formula  functional  remark  rate constant k$_{hop}$(25 °C) per path, easiest direction [s⁻¹]  rate constant k$_{hop}$(100 °C) per path, easiest direction [s⁻¹]  rate constant k$_{hop}$(250 °C) per path, easiest direction [s⁻¹]  rate constant k$_{hop}$(400 °C) per path, easiest direction [s⁻¹]
single W adatom on Cu(111) with 0.25 ML Sn substituted into the top layer  transition-state theory on r²SCAN+rVV10  not checked against measurements; the adatom is metastable, as it's lower once it enters or rearranges the surface; functionals disagree on its spin; the added element's arrangement is assumed  11000  510000  4.1e+07  4.7e+08